Computed values

Task: estimate the r2SCAN meta-GGA result for La6Ce3N10 (C2/m).
Answer: total magnetic moment per atom 0.0 μ_B/atom

Q: What does r2SCAN meta-GGA give for ReMo2GeSi5 (I4mm)?
A: The total magnetic moment per atom is 0.0 μ_B/atom.

Task: estimate the r2SCAN meta-GGA result for NiLaNH2 (P4/mmm).
Answer: total magnetic moment per atom 0.0 μ_B/atom

Q: What does r2SCAN meta-GGA give for Rh2Ni17O20 (P-1)?
A: The total magnetic moment per atom is 0.1 μ_B/atom.

Task: estimate the r2SCAN+U result for FeLiO2 (Pnma).
Answer: total magnetic moment per atom 0.0 μ_B/atom

Task: estimate the r2SCAN meta-GGA result for Pt7Y16Ge8 (Pm) (remark: the magnetic order is undecided).
Answer: total magnetic moment per atom 0.0 μ_B/atom

Task: estimate the r2SCAN+rVV10 result for Sn6GaCd6Ag14GdTe14Se14 (C2) (remark: the magnetic order is undecided).
Answer: total magnetic moment per atom 0.1 μ_B/atom

Q: What does r2SCAN meta-GGA give for c-Zr3N4 (I-43d)?
A: The total magnetic moment per atom is 0.0 μ_B/atom.

Q: What does HSE06 hybrid DFT give for AlAgSi2O6 (C2/c)?
A: The total magnetic moment per atom is 0.0 μ_B/atom.

Task: estimate the r2SCAN+rVV10 result for Al3SbTe3 (Pmn21).
Answer: total magnetic moment per atom 0.0 μ_B/atom

Task: estimate the DFT-LDA result for Hf5ScMg6N12 (P2/m).
Answer: total magnetic moment per atom 0.0 μ_B/atom

Task: estimate the r2SCAN+rVV10 result for K2S (P-62m).
Answer: total magnetic moment per atom 0.0 μ_B/atom

Task: estimate the r2SCAN+U result for pyrochlore In2Pt2O7.
Answer: total magnetic moment per atom 0.0 μ_B/atom

Q: What does r2SCAN+rVV10 give for SnLi2Se3 (Cmc21)?
A: The total magnetic moment per atom is 0.0 μ_B/atom.

Q: What does r2SCAN meta-GGA give for Ba3Sc2O5F2 (I4/mmm)?
A: The total magnetic moment per atom is 0.0 μ_B/atom.

Q: What does r2SCAN+rVV10 give for As2S3 (Pmn21)?
A: The total magnetic moment per atom is 0.0 μ_B/atom.

Q: What does r2SCAN+U give for AlNiBO4 (Pnma)?
A: The total magnetic moment per atom is 0.0 μ_B/atom.

Task: estimate the r2SCAN meta-GGA result for Pt2Ta (Immm).
Answer: total magnetic moment per atom 0.0 μ_B/atom

Task: estimate the r2SCAN meta-GGA result for GaTi21O11 (R3m).
Answer: total magnetic moment per atom 0.0 μ_B/atom

Task: estimate the r2SCAN+rVV10 result for CsCuHfS3 (Cmcm).
Answer: total magnetic moment per atom 0.0 μ_B/atom

Q: What does r2SCAN meta-GGA give for ZrLuN2 (P4/nmm)?
A: The total magnetic moment per atom is 0.0 μ_B/atom.

Task: estimate the HSE06+D3 result for wurtzite CdSe.
Answer: total magnetic moment per atom 0.0 μ_B/atom

Task: estimate the r2SCAN meta-GGA result for La3BaSb3 (R3c) (remark: the magnetic order is undecided).
Answer: total magnetic moment per atom 0.2 μ_B/atom

Task: estimate the r2SCAN meta-GGA result for PaCu2KSe4 (C2/m).
Answer: total magnetic moment per atom 0.0 μ_B/atom

Task: estimate the r2SCAN meta-GGA result for Bi2Tc4Ti6Ba (P4/mmm).
Answer: total magnetic moment per atom 0.0 μ_B/atom

Task: estimate the r2SCAN meta-GGA result for TiZrBa2S6 (Pc).
Answer: total magnetic moment per atom 0.0 μ_B/atom

Q: What does r2SCAN meta-GGA give for AlAu4Ta (Cmmm) (remark: the magnetic order is undecided)?
A: The total magnetic moment per atom is 0.0 μ_B/atom.

Task: estimate the HSEsol result for pyrochlore In2Ge2O7.
Answer: total magnetic moment per atom 0.0 μ_B/atom

Q: What does r2SCAN meta-GGA give for Ru2LaCaGe2 (Pmma)?
A: The total magnetic moment per atom is 0.0 μ_B/atom.

Task: estimate the r2SCAN+rVV10 result for Zr19Be18Te18 (Pmm2).
Answer: total magnetic moment per atom 0.0 μ_B/atom

Task: estimate the HSE06 hybrid DFT result for TiGeO4 (Cmcm).
Answer: total magnetic moment per atom 0.0 μ_B/atom

Q: What does r2SCAN meta-GGA give for AlAu2Ir2Ti2 (Immm) (remark: the magnetic order is undecided)?
A: The total magnetic moment per atom is 0.1 μ_B/atom.